Simulation summary

With PBEsol on rescaled r2SCAN geometries, we obtain for a single N atom inserted into amorphous TiSi (no ZPVE, mean of per-cell values) (remark: not checked against measurements; a site's energy may be too low, if the glass itself settled; a learned potential made the glass) an energy of solution per solute atom at the most favorable site with respect to gas-phase N$_{2}$ of -2.39 eV.

Calculations on a single O atom inserted into amorphous Ta$_{36}$Si$_{14}$N$_{50}$ (in one cell, at the most stable site, with nearby atoms Ta 2.10, Ta 2.12, Ta 2.13, N 2.36, Ta 2.42 Å away, without zero-point energy) with RPBE on rescaled r2SCAN geometries (remark: not checked against measurements; the glass itself settled at a site, which makes this unsure; a cell of the glass isn't fully settled; a learned potential made the glass) yield a ΔE$_{sol}$ per atom from triplet O$_{2}$(g) at the lowest-energy site of -3.21 eV.